{"compound": "amorphous InGaZnO4 of low density (4.75 g/cm³)", "system": "O atom (bonded to 1 In, 1 Ga and 1 Zn; 2.27 Å from the defect) at an O vacancy holding one H (charge -1; as H on metal; the missing O was bonded to 1 In, 1 Ga and 2 Zn; nearest metals Zn at 1.7 Å, Ga at 2.0 Å, Zn at 2.3 Å, In at 2.5 Å and Zn at 3.2 Å)", "method": "r2SCAN", "remark": "such values missed their lab check; a learned potential made the glass; it may ionize in a larger cell; metals trap two of the electrons, and in HSE06 such forms are almost never as stable as charge +1", "¹⁷O quadrupole coupling C_Q (eQV_zz/h) [MHz]": 4.98, "asymmetry parameter η of the electric field gradient tensor": 0.65}
{"compound": "InP (space group F-43m) doped with 3.1×10²⁰ cm⁻³ Si occupying 1.56% of the P sublattice", "system": "without spin-orbit coupling, r2SCAN+rVV10 cell size and shape kept as before doping, periodically spaced neutral dopants", "method": "r2SCAN", "remark": "not checked against measurements", "Fermi energy measured down from the top of the valence band in the dopant-free host with as many holes and a uniform neutralizing background [eV]": 0.112}
{"compound": "the gas-phase dissociative ionization e⁻ + SnH2F2 → SnH2F + F⁺ + 2 e⁻", "method": "PBE0-D3(BJ)//ωB97X-D3(BJ)", "remark": "not checked against measurements", "thermodynamic energy threshold E_thr at 0 K [eV]": 22.32}
{"compound": "monoclinic ZrO2", "system": "O–O defect pair (O_i–O_i), charge +1, spin 1/2, about C1 symmetry, nucleus: O with 1 O at 1.36 Å and 3 Zr at 2.20 to 2.39 Å, 1.36 Å from the atom with the most spin", "method": "HSE06", "¹⁷O principal hyperfine coupling constant (smallest in magnitude) [MHz]": 10.3, "oxygen-17 hyperfine interaction tensor eigenvalue with the middle absolute value [MHz]": 16.1, "¹⁷O principal hyperfine coupling constant (largest in magnitude) [MHz]": -84.6, "core-polarization contribution to the ¹⁷O isotropic hyperfine coupling constant [MHz]": 24.2}
{"compound": "SiCl2I2(a) → SiCl2I(a) + I(a) on the Si-terminated (111) face of CoSi2", "method": "optB88-vdW//rev-vdW-DF2", "remark": "the same calculation in rev-vdW-DF2 missed its lab check", "Ea from the adsorbed reactant [eV]": 0.44, "transition-state energy referenced to the vapour-phase reactant [eV]": -0.27}
{"compound": "NiSi", "space_group": "Pnma", "system": "free-standing 0.84 nm thick (001) film, 12 atomic layers, both faces Si-terminated and cut 0.59 Å above the next Ni layer, with 5.9 Cl atoms/nm² adsorbed in an ordered layer on the top face", "method": "r2SCAN", "relaxed interlayer spacing d_1,2 (layers numbered from the top) [angstrom]": 0.649, "relaxed interlayer spacing d_2,3 (layers numbered from the top) [angstrom]": 0.583, "relaxed interlayer spacing d_3,4 (layers numbered from the top) [angstrom]": 0.470}
{"compound": "N-decorated C54 TiSi2(001)/C54 TiSi2(001) interface (3.4 N atoms nm⁻²)", "system": "bottom layer first, close-packed atomic rows parallel, lattice parameters ordered a < b < c", "method": "r2SCAN + Landauer transport", "remark": "this method missed its lab check on sharp joins of pure metals; an idealized interface", "Sharvin-corrected specific resistance [fΩ m²]": 1.23, "R̄ [%]": 39.8, "area-normalised Landauer conductance, G/A [×10¹⁵ S/m²]": 0.3244}
{"compound": "amorphous SiO2 with 4.1 OH per nm²", "system": "cell's unreacted O-H bonds (4, held in place) around the step O-H* + SiHCl3 → O-SiHCl2* + HCl, 1.5 nm² cell", "method": "PBEsol Born charges", "remark": "not checked against measurements; one small patch, and a learned potential made the glass; rough, from few k-points", "total IR int. of their str. modes (before step, out-of-plane E-field) [km/mol]": 34}
{"compound": "4H-SiC(0001), with one OH on each top Si atom, after replacing 12.2 OH per nm² by F", "system": "0.98 nm² cell", "method": "r2SCAN+rVV10", "remark": "a rebuilt layer, which a real surface needn't reach; on the hexagonally stacked one of this polytype's two terraces; the starting surface has a lower form", "Q_Bader (mean, before modification) of surface Si that ends up bonded to 1 added F [e]": 3.03, "mean net atomic charge (Bader) after modification, surface Si with 1 added F neighbours [e]": 3.04, "⟨d(Si–C)⟩ of the intact back bonds before modification for surface Si bonded to 1 of the added F atoms [angstrom]": 1.874, "⟨d(Si–C)⟩ of the intact back bonds after modification for surface Si bonded to 1 of the added F atoms [angstrom]": 1.875}
{"compound": "bare Cu(100)", "system": "ordered monolayer of the phosphonic acid C10H6F17O3P (R-PO(OH)2 → RPO3* + H2, R = 1H,1H,2H,2H-perfluorodecyl)", "method": "r2SCAN+rVV10 on rev-vdW-DF2 geometries", "remark": "this kind of calculation missed its lab check", "most stable coverage by energy per molecule (among 2.25, 2.63 and 3.16) [molecules/nm²]": 3.16}
{"compound": "reaction HI* + Br* → HBr* + I* on Mo(110) precovered with 6.2 I per nm²", "system": "surface cell area 1.12 nm²", "method": "RPBE//rev-vdW-DF2", "remark": "not checked against measurements", "reaction energy E_rxn, non-interacting separate adsorbates [eV]": -0.08}
{"compound": "holes self-trapped as a peroxide in the +2 charge state in amorphous indium gallium oxide (In:Ga atomic ratio 2:1)", "system": "charge +2, as a peroxide ion, with O bonded to In at 2.17 Å, In at 2.24 Å, In at 2.30 Å, and O bonded to Ga at 1.85 Å", "method": "r2SCAN", "remark": "a learned potential made the glass", "interatomic distance in the O–O bond [angstrom]": 1.471, "ω_max of the defect (harmonic, host fixed) [cm⁻¹]": 897, "Bader charge averaged over those O atoms [e]": -0.68}
{"compound": "amorphous In-Ga oxide (In:Ga = 1:2)", "system": "Ga atom (with a share of the trapped electrons; neighbours O at 1.87, 1.88 and 1.92 Å; nearest metal In at 2.54 Å; 1.44 Å from the defect) at an O vacancy (charge 0; the missing O was bonded to 1 In and 2 Ga; nearest metals Ga at 1.4 Å, Ga at 2.0 Å, In at 2.1 Å, Ga at 3.4 Å and Ga at 3.4 Å)", "method": "LAK on r2SCAN geometries", "remark": "such values missed their lab check; a learned potential made the glass", "gallium-71 quadrupolar coupling C_Q [MHz]": -17.3, "asymmetry parameter η of the electric field gradient tensor": 0.82}
{"compound": "amorphous Al2O3 sandwiched between Mo(110) electrodes, with extra oxygen at an areal density of 6.2 atoms/nm²", "system": "interface #2", "method": "HSE06", "remark": "one small model of the interface; this method failed its lab check", "SBH for electrons at the metal/oxide contact [eV]": 1.72}
{"compound": "gaseous FeH⁻", "system": "quintet, anion of: iron monohydride", "method": "ωB97X-D3(BJ)", "distance between the iron and hydrogen atoms [angstrom]": 1.703}
{"compound": "bond-breaking step that turns adsorbed AlBrI into adsorbed AlI plus bromine adatom on Al/Sc-terminated Al3Sc(111)", "method": "harmonic transition-state theory on optB88-vdW//rev-vdW-DF2", "remark": "the same calculation in rev-vdW-DF2 missed its lab check on barriers", "log10(kf/s⁻¹) at 200 °C": 10.9, "log10(kf/s⁻¹) at 300 °C": 11.2, "log10(kf/s⁻¹) at 400 °C": 11.4, "log10 of the reverse rate coefficient in s⁻¹ per surface site at 300 °C, for unit coverages of the reacting species": 10.4}
{"compound": "amorphous In-Ga-Zn oxide (In:Ga:Zn = 1:3:6)", "system": "Zn atom (bonded to 4 O at 1.92 to 2.11 Å), defect-free, quenched sample 1", "method": "r2SCAN", "remark": "such values missed their lab check; a learned potential made the glass", "zinc-67 quadrupolar coupling C_Q [MHz]": 22.3, "asymmetry parameter η of the electric field gradient tensor": 0.81}
{"compound": "Cu2O(100) model of the Cu native oxide, with 5.6 bridging OH sites per nm²", "system": "reaction AcOH → OAc* + H* (by O-H scission; AcOH = acetic acid), at a gas pressure of 10 Pa, in a 1.43 nm² simulation cell", "method": "transition-state theory on r2SCAN+rVV10", "remark": "this method missed its lab check on sticking probabilities; with estimated vibrations", "log10 of the pre-exponential factor for the reaction from the adsorbed state in s⁻¹ at 250 °C": 12.5, "base-10 logarithm of the unimolecular rate constant from the adsorbed state in s⁻¹ at 250 °C": 8.3}
{"compound": "bulk NiO", "space_group": "Fm-3m", "system": "etch reaction NiO(s) + 2 Hacnac(g) → Ni(acnac)2(g) + H2O(g) (acnac = 4-iminopent-2-en-2-olate)", "method": "HSE06-D3(BJ)//r2SCAN+rVV10", "remark": "only r2SCAN+rVV10 has a lab check's verdict", "energy of the overall reaction per atom removed [eV]": 0.31}
{"compound": "(0001)-oriented wurtzite-type AlN between Zr-terminated ZrB2(0001) electrodes at zero bias", "system": "8-cation-layer film, ZrB2 (AlB2 structure) strained to the film lattice, abrupt monodomain model, polarization pointing from the first layer to the last", "method": "r2SCAN+rVV10", "remark": "not checked against measurements", "layer-resolved density of states at EF for cation layer 1 [per eV per cation]": 0.0052, "layer-resolved density of states at EF for cation layer 2 [per eV per cation]": 0.00032, "layer-resolved density of states at EF for cation layer 3 [per eV per cation]": 4.6e-05, "layer-resolved density of states at EF for cation layer 4 [per eV per cation]": 6.9e-06, "layer-resolved density of states at EF for cation layer 5 [per eV per cation]": 2.9e-05, "layer-resolved density of states at EF for cation layer 6 [per eV per cation]": 0.00026}
{"compound": "the reaction TaI2* → TaI* + I* on Al-terminated Al3Ta(110)", "method": "optB88-vdW//rev-vdW-DF2", "remark": "the same calculation in rev-vdW-DF2 missed its lab check", "Ea from the adsorbed reactant [eV]": 0.65}
{"compound": "gas-phase dissociative electron attachment e⁻ + InMe(OSiMe3) → InMe + OSiMe3⁻", "method": "r2SCAN-D4//ωB97X-D3(BJ)", "remark": "not checked against measurements", "thermodynamic energy threshold E_thr at 0 K [eV]": -0.05}
{"compound": "Si-terminated MoSi2(10-11) slab (hexagonal bulk structure) with H2O adsorbed", "method": "rev-vdW-DF2", "remark": "this method missed its lab check", "adsorption energy ΔE_ads (exothermic negative) [eV]": -0.41}
{"compound": "decomposition of adsorbed Al(acac)(CH3) to adsorbed Al(CH3) and an adsorbed acetylacetonate ligand on the Al/Ir-terminated (110) surface of IrAl", "system": "acac: acetylacetonate", "method": "RPBE//rev-vdW-DF2", "remark": "the saddle has no imaginary mode on a rigid slab; the surface itself rearranges; DFT didn't follow the whole path", "Ea from the adsorbed reactant [eV]": 1.31}